Simulation summary

GdYO3 in Pnma, (012) slab, terminated by YO over O, from the bulk band edges
functional: HSE
E_vac − E_CBM: 0.00 eV

wurtz-stannite AgCd2GaSe4 in Pmn2_1, (100) slab, terminated by Se over 2 Cd, from the bulk band edges
functional: HSE
E_vac − E_CBM: 4.61 eV

BaCaGaF7 in P2/c, (001) surface, ending in 3 F over Ba, from the bulk band edges
functional: HSE
E_vac − E_CBM: 0.26 eV

defect chalcopyrite ZnGa2Se4 in I-4, (110) surface, ending in half a plane of GaSe2 over Se, from the bulk band edges
functional: r²SCAN
E_vac − E_CBM: 4.45 eV

HfTi2Pt4Sb4 in I-42m, (101) slab, terminated by half a plane of Sb over Pt, from the bulk band edges
functional: r²SCAN
E_vac − E_CBM: 3.83 eV

BaSe3 in P-42_1m, (001) slab, terminated by 2 Se over Se, from the bulk band edges
functional: r²SCAN+rVV10
E_vac − E_CBM: 4.81 eV

AgAlSeS in I2_12_12_1, (101) slab, terminated by Se over Al, from the bulk band edges
functional: r²SCAN
E_vac − E_CBM: 4.10 eV

Sb16Se21S3 in P-1, (001) slab, terminated by 3 Se over S and 4 Sb, from the bulk band edges
functional: r²SCAN+rVV10
E_vac − E_CBM: 4.18 eV

InAlN2 in I-42d, (110) slab, terminated by N over InAl, from the bulk band edges
functional: r²SCAN
E_vac − E_CBM: 4.02 eV

BaPd2S4 in P2_1/m, (010) slab, terminated by half a plane of PdS2 over BaPdS2, from the bulk band edges
functional: r²SCAN
E_vac − E_CBM: 4.56 eV

Ba4PtO6 in R-3c, (01-12) surface, ending in half a plane of Ba over O, from the bulk band edges
functional: HSE
remark: The ionisation energy lies outside the usual range, so it may be wrong
E_vac − E_CBM: -1.71 eV

Zn5Te4S in Imm2, (100) slab, terminated by Zn5Te4S over Zn5Te4S, from the bulk band edges
functional: HSE
E_vac − E_CBM: 3.56 eV